Calculated properties

Q: What does LDA (VWN) give for indium replacing germanium (InGe) in trigonal Zr3RuAl3Ge2 (No. 157) (substitution level 1/6)?
A: The density of states within about 0.4 eV of the Fermi level is 0.547 states/eV per atom.

Task: estimate the PBEsol result for monoclinic TaNb10 (No. 12).
Answer: density of states within about 0.4 eV of the Fermi level 1.385 states/eV per atom, shear modulus (Hill average) 31.55 GPa, Young's modulus (Hill average) 89.57 GPa, Poisson's ratio (Hill average) 0.419, longitudinal speed of sound in a polycrystal 4.875 km/s and transverse speed of sound in a polycrystal 1.817 km/s

Q: What does HLE17 give for a neutral copper-site vacancy (VCu) in tetragonal CoNi2CuAl4 (No. 99) (supercell of 32 atoms)?
A: The density of states within about 0.4 eV of the Fermi level is 0.325 states/eV per atom, the spin polarisation near the Fermi level is 3.63 % and the largest spin moment on one atom is 0.767 μB.

Task: estimate the SOGGA result for a neutral copper-site vacancy (VCu) in hexagonal CuTiGe (No. 186) (supercell of 36 atoms).
Answer: density of states within about 0.4 eV of the Fermi level 0.519 states/eV per atom

Task: estimate the HSE06 result for a neutral yttrium-on-tellurium antisite defect (YTe) in tetragonal Y5SnTe4 (No. 87) (supercell of 30 atoms).
Answer: density of states within about 0.4 eV of the Fermi level 0.411 states/eV per atom

Q: What does HSE06 give for a neutral Cu vacancy in Ni2Cu3Al3 (P-62m) (24-atom cell)?
A: The density of states within about 0.4 eV of the Fermi level is 0.261 states/eV per atom.

Task: estimate the N12 result for lead replacing hafnium (PbHf) in trigonal HfNb5C3N3 (No. 156) (substitution level 1/4).
Answer: density of states within about 0.4 eV of the Fermi level 0.349 states/eV per atom

Task: estimate the HSE06 result for substitutional titanium (TiSn) in alpha-Sn (substitution level 1/32).
Answer: density of states within about 0.4 eV of the Fermi level 0.042 states/eV per atom